Computed values

compound; space group; case; functional; remark; result
TiSi2O6 with an amorphous structure; -; one Xe atom; PBE0-D3(BJ) on r2SCAN+rVV10 geometries; "not checked against measurements; a learned potential made the glass"; median E_a for permeation (highest transition state on the easiest route through the glass vs. the free gas, n = 5 cells) 2.67 eV
bare rutile TiO2(110); -; ordered monolayer of the carboxylic acid C13H23F3O2 (R-COOH → RCOO* + H*, R = 12,12,12-trifluorododecyl, H* on a surface anion), surface density 3.92 molecules per nm², 3 in each cell; r2SCAN+rVV10 on rev-vdW-DF2 geometries; "not checked against measurements; sensitive to the slab's thickness; not every molecule is bonded to the surface; protons moved, so the layer isn't quite the equation's product"; average reaction energy per adsorbate (uncoated surface and gas as reference, negative = favourable) -2.55 eV
wurtzite CaO with 8 Be for Ca in 16 formula units; -; one quasi-random cell, stress-free, space group P1; r2SCAN+rVV10; "not checked against measurements; the wurtzite cell is probably only metastable; the wurtzite cell's phonons weren't tested"; "average Ca–ligand bond length 2.327 Å; effective coordination number of Ca 5.2; average Be–ligand bond length 1.610 Å; effective coordination number of Be 3.5"
c-BN:Cd (F-43m) with Cd_B on 6.25% of B sites, 5.3×10²¹ cm⁻³; -; periodic charge-neutral doping, pristine r2SCAN lattice constants, SOC not included; TASK on r2SCAN geometries; "not checked against measurements; its carriers are neither clearly free nor bound; the valence band edge is ill-defined"; "dopant-induced shift ΔE of the lowest-lying sublevel of the majority-spin valence-band edge -0.907 eV; spectral weight of the lowest level of the split valence band edge (majority spin) 43 %; shift of the second-lowest majority-spin VBM-derived level upon doping 0.629 eV; host VBM character of the second-lowest VBM-derived majority-spin level 43 %"
lanthanum-doped tetragonal Hf0.5Zr0.5O2 (P42/nmc), 6.25% of cation sites, with O vacancies on 1.56% (compensating) plus 1.56% (uncompensated) of O sites; -; fully relaxed Hf15Zr15La2O62 supercell, one special quasi-random structure; DFT (PBEsol); "the same calculation in r2SCAN+rVV10 missed its lab check; the tetragonal cell is distorted, and is tetragonal only on average"; relative energy (polar Pca2_1 phase = 0) 9.4 meV per formula unit
HZO; Pc; (H_i–W_Hf) defect complex, M_tot = 1 μ_B at q = +2, M_tot = 2 μ_B at q = +1, metastable state at q = +1; HSE06 hybrid DFT; the pair isn't bound at some charges; "(2+/+) charge transition level above the VBM 3.30 eV; (2+/+) charge transition level below the CBM 2.32 eV"
Si dangling bond (backed by three O) with added O near the interface of SiO2 on Si0.5Ge0.5(001) strained to Si; -; z = 3.2 Å into amorphous SiO2, with z = 0 at interface 2; r2SCAN meta-GGA; "one site in one model; the site was built around H, so may be tight; a lower structure may be missing; the passivant also bonds to other atoms; not checked against measurements"; "binding energy of O relative to a free O atom (positive if bound), charge state -1 before and after binding 8.26 eV; binding energy relative to an isolated O atom (positive if bound) with the Fermi level at the valence band maximum of Si0.5Ge0.5 7.51 eV; oxygen binding energy referenced to the isolated atom (Fermi energy at the center of the Si0.5Ge0.5 bandgap, positive if favorable) 7.72 eV; binding energy with respect to free atomic oxygen for a Fermi level at the Si0.5Ge0.5 conduction-band edge (positive means favourable) 7.93 eV"
SiO2(101) (α-cristobalite, 4.9 single silanols/nm²); -; "band of the Si-O stretch of OH bonded to Si (mixed with the bend of OH bonded to Si; motion of the slab's own bonds; 6 modes per cell) at the reacting site before the step O-H* + SiMe2(NMe2)2 → O-SiMe(NMe2)2* + CH4, slab model with a cell area of 1.6 nm²"; r2SCAN+rVV10; -; "d_avg of the bonds involved in the stretching mode 1.630 Å; bond-parallel Cartesian force constant k_∥ between the two bonded atoms 26.3 eV/Å²; relative contribution of the named vibration to the band 55 %"
bare (10-10)-oriented β-Si3N4 surface; -; "surface Si atom (bonded to 3 N, and to S of the adsorbate; 0.3 Å above the adsorbate-free surface's top heavy atom) beside intact adsorbed EtSH, at a coverage of 0.76/nm²"; r2SCAN on r2SCAN+rVV10 geometries; -; "Si Bader charge (ground state) 3.00 e; Si Bader charge (core-hole state, incl. hole charge) 2.77 e"
reaction NH* → H* + N* on Al/Cu-terminated η2-CuAl(001) (axes b < c < a); -; -; harmonic transition-state theory on optB88-vdW//rev-vdW-DF2; the same calculation in rev-vdW-DF2 missed its lab check on barriers; "base-10 logarithm of the forward reaction rate constant in s⁻¹ at 200 °C -4.3; base-10 logarithm of the forward reaction rate constant in s⁻¹ at 300 °C -1.3; base-10 logarithm of the forward reaction rate constant in s⁻¹ at 400 °C 0.8; log10 of the reverse reaction rate per site in s⁻¹ at unit coverages and 300 °C 2.3"
bare tetragonal SrTiO3(001), TiO2-ended; -; ordered monolayer of the amine C18H39N (R-NH2 → RNH2*, R = octadecyl), surface density 3.3 molecules per nm², 1 in each cell; rev-vdW-DF2; not checked against measurements; "average reaction energy per adsorbate (uncoated surface and gas as reference, negative = favourable) -2.62 eV; ΔE_rxn per unit area (vs uncoated surface + gas, negative if exothermic) -8.6 eV/nm²"
GaAl3P4; P-43m; Fe_Al, ordered phase of the alloy; DD-RSH-CAM; this method missed its lab check; "highest thermodynamically stable charge state 0.00 e; minimum stable charge state -1 e"